the reaction Co(tmeda)* → Co(CH3N(CH2)CH2CH2N(CH3)CH3)* + H* on Co/Si-terminated CoSi2(110) (tmeda: tetramethylethylenediamine) was studied in harmonic transition-state theory on optB88-vdW//rev-vdW-DF2 (remark: the same calculation in rev-vdW-DF2 missed its lab check on barriers), where its base-10 logarithm of the forward reaction rate constant in s⁻¹ at 200 °C equals 2.3, its base-10 logarithm of the forward reaction rate constant in s⁻¹ at 300 °C equals 4.4, its base-10 logarithm of the forward reaction rate constant in s⁻¹ at 400 °C equals 5.9 and its log10 of the reverse rate coefficient in s⁻¹ per surface site at 300 °C, for unit coverages of the reacting species equals 4.4.
Within harmonic transition-state theory on r2SCAN+rVV10//rev-vdW-DF2, the reaction Rh(CH2CHCHCH2)(Cp)* → Rh(CH2CHCCH2)(Cp)* + H* on Rh(211) precovered with 7.9 O per nm² (1.78 nm² cell) (remark: the same calculation in rev-vdW-DF2 missed its lab check on clean surfaces' barriers; the surface itself rearranges; the layer rearranges into a higher form than its reference, and a lower one may exist; the slab's lower magnetic state isn't used; may be too fast, as any rise to the separated fragments isn't counted) is found to have a base-10 logarithm of the forward reaction rate constant in s⁻¹ at 200 °C of 4.9, a base-10 logarithm of the forward reaction rate constant in s⁻¹ at 300 °C of 6.5, a base-10 logarithm of the forward reaction rate constant in s⁻¹ at 400 °C of 7.6 and a log10(sr) at 300 °C, with sr the reactive sticking coefficient without blocking by the layer of 0.0.
the reaction TiCpCl3* → TiCpCl2* + Cl* on Si-terminated C54-TiSi2(111) precovered with 5.1 I per nm² (1.36 nm² cell) was studied in harmonic transition-state theory on optB88-vdW//rev-vdW-DF2 (remark: the same calculation in rev-vdW-DF2 missed its lab check on clean surfaces' barriers; may be too fast, as any rise to the separated fragments isn't counted), where its base-10 logarithm of the forward reaction rate constant in s⁻¹ at 200 °C equals 5.8, its base-10 logarithm of the forward reaction rate constant in s⁻¹ at 300 °C equals 6.8 and its base-10 logarithm of the forward reaction rate constant in s⁻¹ at 400 °C equals 7.6.
the bond scission of adsorbed SiH2I2 that gives SiH2I* and I* on molybdenum (111) was studied in harmonic transition-state theory on optB88-vdW//rev-vdW-DF2 (remark: the same calculation in rev-vdW-DF2 missed its lab check on barriers; it probably has a faster way to split; the saddle is mainly another motion than the bond's breaking; a reactant or product has no intact minimum; further bonds break past the saddle), where its base-10 logarithm of the forward reaction rate constant in s⁻¹ at 200 °C equals 12.6, its base-10 logarithm of the forward reaction rate constant in s⁻¹ at 300 °C equals 12.6 and its base-10 logarithm of the forward reaction rate constant in s⁻¹ at 400 °C equals 12.6.
Within harmonic transition-state theory on RPBE//rev-vdW-DF2, Al(C2H5)2(Cp)* → Al(C2H5)(Cp)* + C2H5* on the Al/Co-terminated CoAl(110) surface (remark: an adsorbate's ring lies on the surface, and has nearly left its metal; the program warned about an electronic state) is found to have a base-10 logarithm of the forward reaction rate constant in s⁻¹ at 200 °C of 12.5, a base-10 logarithm of the forward reaction rate constant in s⁻¹ at 300 °C of 12.5, a base-10 logarithm of the forward reaction rate constant in s⁻¹ at 400 °C of 12.6 and a log10 of the reverse rate coefficient in s⁻¹ per surface site at 300 °C, for unit coverages of the reacting species of 8.3.
the reaction Ir(EtCp)(chd)* → Ir(chd)* + (EtCp)* on Ir(111) precovered with 7.4 O per nm² (1.61 nm² cell, chd: 1,3-cyclohexadiene) was studied in harmonic transition-state theory on RPBE//rev-vdW-DF2 (remark: includes a transfer of charge that depends on the cell, and is probably overstated; an adsorbed state may be short-lived; only an estimate, as no saddle converged; may be too fast, as any rise to the separated fragments isn't counted; the reactant is unbound in this method, so this means little), where its base-10 logarithm of the forward reaction rate constant in s⁻¹ at 200 °C equals -7.6, its base-10 logarithm of the forward reaction rate constant in s⁻¹ at 300 °C equals -4.3 and its base-10 logarithm of the forward reaction rate constant in s⁻¹ at 400 °C equals -2.0.
Within harmonic transition-state theory on RPBE//rev-vdW-DF2, the reaction Mo((CH3)3CN)2(N(CH3)2)2* → Mo((CH3)3CN)(N(CH3)2)2* + (CH3)3CN* on Si-terminated Mo3Si(110) (remark: the barrier may be far too high, as the path may not begin at the reactant's lowest pose; the reactant is unbound in this method, so this means little) is found to have a base-10 logarithm of the forward reaction rate constant in s⁻¹ at 200 °C of -3.0, a base-10 logarithm of the forward reaction rate constant in s⁻¹ at 300 °C of -0.4 and a base-10 logarithm of the forward reaction rate constant in s⁻¹ at 400 °C of 1.5.
Within harmonic transition-state theory on rev-vdW-DF2, *CH3CCHCCH3 → *CH3CCHCCH2 + *H on Ni2Al3(10-11) (Al-terminated) (remark: this method missed its lab check on barriers) is found to have a base-10 logarithm of the forward reaction rate constant in s⁻¹ at 200 °C of 2.6, a base-10 logarithm of the forward reaction rate constant in s⁻¹ at 300 °C of 4.3, a base-10 logarithm of the forward reaction rate constant in s⁻¹ at 400 °C of 5.6 and a log10 of the reverse rate coefficient in s⁻¹ per surface site at 300 °C, for unit coverages of the reacting species of 4.0.
Within harmonic transition-state theory on rev-vdW-DF2, the reaction Ru(PhEt)(chd)* → Ru(chd)* + PhEt* on Ru(10-11) (PhEt: ethylbenzene, chd: 1,3-cyclohexadiene) (remark: this method missed its lab check on barriers; an adsorbed state has a lower form, perhaps behind a barrier; the path may rise further; only an estimate, as no saddle converged) is found to have a base-10 logarithm of the forward reaction rate constant in s⁻¹ at 200 °C of 5.0, a base-10 logarithm of the forward reaction rate constant in s⁻¹ at 300 °C of 6.4 and a base-10 logarithm of the forward reaction rate constant in s⁻¹ at 400 °C of 7.4.
Within harmonic transition-state theory on optB88-vdW//rev-vdW-DF2, the reaction Hf(MeCp)* + H* → Hf* + MeCpH* on Si-terminated HfSi(210) (axes b < c < a) (MeCpH: 1-methylcyclopentadiene) (remark: the same calculation in rev-vdW-DF2 missed its lab check on barriers; only an estimate, as no saddle converged) is found to have a log10 of the forward rate constant in site⁻¹ s⁻¹ at 200 °C and unit coverages of -16.2, a log10 of the forward rate constant in site⁻¹ s⁻¹ at 300 °C and unit coverages of -10.9, a log10 of the forward rate constant in site⁻¹ s⁻¹ at 400 °C and unit coverages of -7.3 and a log10 of the reverse rate coefficient in s⁻¹ per surface site at 300 °C, for unit coverages of the reacting species of 9.3.
Within harmonic transition-state theory on rev-vdW-DF2, the reaction ZrF4* → ZrF3* + F* on Al-terminated D023-ZrAl3(110) (remark: this method missed its lab check on barriers) is found to have a base-10 logarithm of the forward reaction rate constant in s⁻¹ at 200 °C of 2.7, a base-10 logarithm of the forward reaction rate constant in s⁻¹ at 300 °C of 4.7, a base-10 logarithm of the forward reaction rate constant in s⁻¹ at 400 °C of 6.0, a log10 of the reverse rate coefficient in s⁻¹ per surface site at 300 °C, for unit coverages of the reacting species of 10.2 and a log10 of the reactive sticking probability at 300 °C of 0.0.
cyclo[CH(SiH)CHCHCHCH]_ads → cyclo[CH(Si)CHCHCHCH]_ads + H_ads at the Si/Ti-terminated Ti5Si3(0001) surface was studied in harmonic transition-state theory on r2SCAN+rVV10//rev-vdW-DF2 (remark: the same calculation in rev-vdW-DF2 missed its lab check on barriers; run without spin, with rev-vdW-DF2's change with spin added; the program warned about an electronic state; the barrier may be too low, as DFT didn't follow the whole path; the barrier may be far too high, as the path may not begin at the reactant's lowest pose), where its base-10 logarithm of the forward reaction rate constant in s⁻¹ at 200 °C equals 6.7, its base-10 logarithm of the forward reaction rate constant in s⁻¹ at 300 °C equals 7.8, its base-10 logarithm of the forward reaction rate constant in s⁻¹ at 400 °C equals 8.7 and its log10 of the reverse rate coefficient in s⁻¹ per surface site at 300 °C, for unit coverages of the reacting species equals -0.4.
Within harmonic transition-state theory on r2SCAN+rVV10//rev-vdW-DF2, the reaction Ru(Me-amd)2(CO)2* → Ru(Me-amd)2(CO)* + CO* on Al-terminated RuAl(100) precovered with 14.9 Al per nm² (1.61 nm² cell, Me-amd: N,N'-dimethylacetamidinate) (remark: the same calculation in rev-vdW-DF2 missed its lab check on clean surfaces' barriers; the surface itself rearranges; the saddle has no imaginary mode on a rigid slab; the layer is metastable; an earlier saddle may be higher; may be too fast, as any rise to the separated fragments isn't counted) is found to have a base-10 logarithm of the forward reaction rate constant in s⁻¹ at 200 °C of 2.7, a base-10 logarithm of the forward reaction rate constant in s⁻¹ at 300 °C of 4.2 and a base-10 logarithm of the forward reaction rate constant in s⁻¹ at 400 °C of 5.3.
Within harmonic transition-state theory on RPBE//rev-vdW-DF2, SiHF* → SiF* + H* on the Ni/Si-terminated NiSi(010) surface (lattice parameters b < a < c) is found to have a base-10 logarithm of the forward reaction rate constant in s⁻¹ at 200 °C of 10.3, a base-10 logarithm of the forward reaction rate constant in s⁻¹ at 300 °C of 10.8, a base-10 logarithm of the forward reaction rate constant in s⁻¹ at 400 °C of 11.3 and a log10 of the reverse rate coefficient in s⁻¹ per surface site at 300 °C, for unit coverages of the reacting species of 7.8.
adsorbed NH2 + adsorbed O → adsorbed NH + adsorbed OH on Al-terminated NiAl(100) was studied in harmonic transition-state theory on r2SCAN+rVV10//rev-vdW-DF2 (remark: the same calculation in rev-vdW-DF2 missed its lab check on barriers), where its log10 of the forward rate constant in site⁻¹ s⁻¹ at 200 °C and unit coverages equals -0.8, its log10 of the forward rate constant in site⁻¹ s⁻¹ at 300 °C and unit coverages equals 1.6, its log10 of the forward rate constant in site⁻¹ s⁻¹ at 400 °C and unit coverages equals 3.3 and its log10 of the reverse rate coefficient in s⁻¹ per surface site at 300 °C, for unit coverages of the reacting species equals 8.5.
the reaction Mo((CH3)3CN)2(NH3)* = Mo((CH3)3CN)2(NH2)* + H* on the β-Mo2N(001) surface terminated by Mo/N was studied in harmonic transition-state theory on rev-vdW-DF2 (remark: this method missed its lab check on barriers; the program warned about an electronic state), where its base-10 logarithm of the forward reaction rate constant in s⁻¹ at 200 °C equals 3.9, its base-10 logarithm of the forward reaction rate constant in s⁻¹ at 300 °C equals 5.3, its base-10 logarithm of the forward reaction rate constant in s⁻¹ at 400 °C equals 6.3 and its log10 of the reverse rate coefficient in s⁻¹ per surface site at 300 °C, for unit coverages of the reacting species equals -2.0.
Within harmonic transition-state theory on optB88-vdW//rev-vdW-DF2, the reaction Pt(MeCp)* + O* → Pt(cyclo[C(CH2)CHCHCHCH])* + OH* on Pt(111) (remark: the same calculation in rev-vdW-DF2 missed its lab check on barriers; the barrier may be too low, as DFT didn't follow the whole path) is found to have a log10 of the forward rate constant in site⁻¹ s⁻¹ at 200 °C and unit coverages of 2.5, a log10 of the forward rate constant in site⁻¹ s⁻¹ at 300 °C and unit coverages of 4.2 and a log10 of the forward rate constant in site⁻¹ s⁻¹ at 400 °C and unit coverages of 5.5.
the reaction Si2Cl6* → SiCl2SiCl3* + Cl* on Ni-terminated δ-Ni2Si(100) (axes b < a < c) precovered with 1.9 CH2CHCH2 per nm² (1.05 nm² cell) was studied in harmonic transition-state theory on rev-vdW-DF2 (remark: this method missed its lab check on clean surfaces' barriers; the saddle is mainly another motion than the bond's breaking; may be too fast, as any rise to the separated fragments isn't counted), where its base-10 logarithm of the forward reaction rate constant in s⁻¹ at 200 °C equals 9.6, its base-10 logarithm of the forward reaction rate constant in s⁻¹ at 300 °C equals 10.1 and its base-10 logarithm of the forward reaction rate constant in s⁻¹ at 400 °C equals 10.4.
Within harmonic transition-state theory on r2SCAN+rVV10//rev-vdW-DF2, the reaction SiBr* + H* → HBr* + Si* on W(110) (remark: the same calculation in rev-vdW-DF2 missed its lab check on barriers; only an estimate, as no saddle converged) is found to have a log10 of the forward rate constant in site⁻¹ s⁻¹ at 200 °C and unit coverages of -12.1, a log10 of the forward rate constant in site⁻¹ s⁻¹ at 300 °C and unit coverages of -7.6, a log10 of the forward rate constant in site⁻¹ s⁻¹ at 400 °C and unit coverages of -4.4 and a log10 of the reverse rate coefficient in s⁻¹ per surface site at 300 °C, for unit coverages of the reacting species of 7.5.
Within harmonic transition-state theory on RPBE//rev-vdW-DF2, the surface reaction SiH3Cl* → SiH3* + Cl* over PtSi(011), Si-terminated, axes b < a < c, with a preadsorbed Si density of 15.8 per nm² (1.58 nm² cell) (remark: the search may have missed a lower arrangement of the layer; the reactant is unbound in this method, so this means little) is found to have a base-10 logarithm of the forward reaction rate constant in s⁻¹ at 200 °C of 6.2, a base-10 logarithm of the forward reaction rate constant in s⁻¹ at 300 °C of 7.1 and a base-10 logarithm of the forward reaction rate constant in s⁻¹ at 400 °C of 7.7.
Within harmonic transition-state theory on RPBE//rev-vdW-DF2, the reaction Al(N(CH3)2)(Cp)* → Al(N(CH3)2)* + (Cp)* on Al/Cu-terminated θ-CuAl2(101) is found to have a base-10 logarithm of the forward reaction rate constant in s⁻¹ at 200 °C of 6.6, a base-10 logarithm of the forward reaction rate constant in s⁻¹ at 300 °C of 7.6, a base-10 logarithm of the forward reaction rate constant in s⁻¹ at 400 °C of 8.4 and a log10 of the reverse rate coefficient in s⁻¹ per surface site at 300 °C, for unit coverages of the reacting species of 10.5.
Within harmonic transition-state theory on rev-vdW-DF2, the reaction ZrI* + H* → Zr* + HI* on Si-terminated ZrSi2(021) (axes c < a < b) (remark: this method missed its lab check on barriers; the path's real top is probably higher; probably too high; only an estimate, as no saddle converged) is found to have a log10 of the forward rate constant in site⁻¹ s⁻¹ at 200 °C and unit coverages of -13.0, a log10 of the forward rate constant in site⁻¹ s⁻¹ at 300 °C and unit coverages of -8.2, a log10 of the forward rate constant in site⁻¹ s⁻¹ at 400 °C and unit coverages of -4.8 and a log10 of the reverse rate coefficient in s⁻¹ per surface site at 300 °C, for unit coverages of the reacting species of 12.2.
the reaction Ta(HN(CH3)2)(N(CH3)2)4(NH)* → Ta(N(CH3)2)4(NH)* + HN(CH3)2* on N-terminated ε-TaN(10-11) was studied in harmonic transition-state theory on optB88-vdW//rev-vdW-DF2 (remark: the same calculation in rev-vdW-DF2 missed its lab check on barriers), where its base-10 logarithm of the forward reaction rate constant in s⁻¹ at 200 °C equals 12.4, its base-10 logarithm of the forward reaction rate constant in s⁻¹ at 300 °C equals 12.6, its base-10 logarithm of the forward reaction rate constant in s⁻¹ at 400 °C equals 12.8 and its log10 of the reverse rate coefficient in s⁻¹ per surface site at 300 °C, for unit coverages of the reacting species equals -15.1.
SiH3Cl* ⟶ SiH2Cl* + H* on a 8.8 nm⁻² Cl-precovered, Si-terminated RhSi(011) surface (MnP type, b < a < c) (1.58 nm² cell) was studied in harmonic transition-state theory on RPBE//rev-vdW-DF2 (remark: the reactant is unbound in this method, so this means little), where its base-10 logarithm of the forward reaction rate constant in s⁻¹ at 200 °C equals -4.6, its base-10 logarithm of the forward reaction rate constant in s⁻¹ at 300 °C equals -1.9 and its base-10 logarithm of the forward reaction rate constant in s⁻¹ at 400 °C equals 0.0.